Simulation summary

Calculations on Fm-3m CrN(100) on F-43m SiC(110) with r²SCAN+rVV10 with HSE06 band edges yield a valence band offset ΔEv (positive if lower in SiC) of -0.118 eV and a conduction band offset ΔEc (positive if lower in SiC) of -0.723 eV.